{"formula": "CdSiCl₆", "sg": "R3̄", "xc": "SG4", "E_f [eV atom⁻¹]": -0.9}
{"formula": "HgCd₂S₂Se", "sg": "P1", "xc": "BEEF-vdW", "E_f [eV atom⁻¹]": -0.4}
{"formula": "Ru₃Ti", "sg": "P6₃/mmc", "xc": "HSE06", "remark": "doubtful: it includes the strain energy of another functional's geometry", "E_f [eV atom⁻¹]": -0.2}
{"formula": "KLaF4", "sg": "P4/mmm", "xc": "TM", "E_f [eV atom⁻¹]": -3.8}
{"formula": "ZrSiCSn", "sg": "P3m1", "xc": "RPA@r2SCAN", "E_f [eV atom⁻¹]": 0.4}
{"formula": "tetragonal NbYO₄", "xc": "r2SCAN", "E_f [eV atom⁻¹]": -3.5}
{"formula": "Pd2AgGa2", "sg": "P-3m1", "xc": "r2SCAN-L", "E_f [eV atom⁻¹]": -0.3}
{"formula": "InAlPSb", "sg": "Pmc21", "xc": "HSE06", "E_f [eV atom⁻¹]": -0.4}
{"formula": "YAgS₂", "sg": "I4₁/amd", "xc": "optB88-vdW", "E_f [eV atom⁻¹]": -1.6}
{"formula": "SrYAg2", "sg": "P4/mmm", "xc": "HSE06", "remark": "doubtful: it includes the strain energy of another functional's geometry", "E_f [eV atom⁻¹]": -0.3}
{"formula": "PtMoNbTi", "sg": "F4̄3m", "xc": "RPA@PBEsol", "remark": "doubtful: it includes the strain energy of another functional's geometry", "E_f [eV atom⁻¹]": -0.4}
{"formula": "AlCuZr₂", "sg": "Pmmm", "xc": "MS-B86bl", "E_f [eV atom⁻¹]": -0.3}
{"formula": "BiBa₂SbO₆", "sg": "C2/m", "xc": "LDA", "E_f [eV atom⁻¹]": -2.5}
{"formula": "In₂PAs", "sg": "P2₁/m", "xc": "r2SCAN", "E_f [eV atom⁻¹]": -0.2}
{"formula": "Sc₃YC₂S₂", "sg": "P3m1", "xc": "SevenNet-0 (machine-learned potential)", "E_f [eV atom⁻¹]": -1.4}
{"formula": "α-LiFeO2-type InLiO₂", "xc": "LDA", "remark": "doubtful: it includes the strain energy of another functional's geometry", "E_f [eV atom⁻¹]": -2.0}